{"compound": "SrHgCdF6", "space_group": "P-62c", "method": "r2SCAN+rVV10", "volume [Å³/atom]": 12.7}
{"compound": "ordered Rb0.5K0.5CoO2", "space_group": "I-4", "method": "DFT-r2SCAN", "volume [Å³/atom]": 15.3}
{"compound": "Cs2(OH)2·H2O", "space_group": "Imm2", "method": "r2SCAN+rVV10", "volume [Å³/atom]": 15.6}
{"compound": "Sr2PI", "space_group": "P63/mmc", "method": "HSEsol", "volume [Å³/atom]": 33.7}
{"compound": "BaGeSi", "space_group": "P2_13", "method": "DFT-PBE", "volume [Å³/atom]": 27.1}
{"compound": "KInI2", "space_group": "P4/mmm", "method": "DFT-r2SCAN", "volume [Å³/atom]": 43.4}
{"compound": "Pd3Pb2S2", "space_group": "Cmcm", "method": "DFT-r2SCAN", "volume [Å³/atom]": 21.2}
{"compound": "Cs2CaBr4", "space_group": "I4/mmm", "method": "HSEsol", "volume [Å³/atom]": 40.2}
{"compound": "TiNiGe", "space_group": "R3m", "method": "DFT-r2SCAN", "volume [Å³/atom]": 14.4}
{"compound": "Re2Al", "space_group": "I4/mmm", "method": "DFT-PBE", "volume [Å³/atom]": 14.5}
{"compound": "BaCrSe3", "space_group": "P6_3/mmc", "method": "DFT-PBE", "volume [Å³/atom]": 25.2}
{"compound": "K2BaHfO4", "space_group": "P2/c", "method": "DFT-r2SCAN", "volume [Å³/atom]": 17.3}
{"compound": "CrFeAs", "space_group": "P-62m", "method": "DFT-PBE", "volume [Å³/atom]": 12.9}
{"compound": "MnVS2", "space_group": "R-3m", "method": "DFT-r2SCAN", "volume [Å³/atom]": 16.7}
{"compound": "ScIr6Ga", "space_group": "Fm-3m", "method": "DFT-PBE", "volume [Å³/atom]": 14.9}
{"compound": "Cs4RaSbBr3", "space_group": "R3m", "method": "r2SCAN+rVV10", "volume [Å³/atom]": 44.2}